With r²SCAN, we obtain for LiNb3O8 (Cm, monoclinic) a maximum polar LO phonon wavenumber of 1011 cm-1.
With r2SCAN and r2SCAN+rVV10, we obtain for Ba6Hf5S16 (I4/mmm, tetragonal) a maximum polar LO phonon wavenumber of 422 cm-1.
With r²SCAN, we obtain for TlScMo2O8 (P-3m1, trigonal) a maximum polar LO phonon wavenumber of 972 cm-1.
With r²SCAN, we obtain for BaZn2(PO4)2 (P21/c, monoclinic) a maximum polar LO phonon wavenumber of 1151 cm-1.
Calculations on CrSi2 (Fddd, orthorhombic) with r²SCAN yield a maximum polar LO phonon wavenumber of 517 cm-1.
With r2SCAN and HSE06, we obtain for BaCuTeO6 (P312, trigonal) a maximum polar LO phonon wavenumber of 686 cm-1.
Calculations on monoclinic Lu2O3 (C2/m) with r²SCAN yield a maximum polar LO phonon wavenumber of 643 cm-1.
Calculations on thortveitite-type Zn2P2O7 with r²SCAN yield a maximum polar LO phonon wavenumber of 1220 cm-1.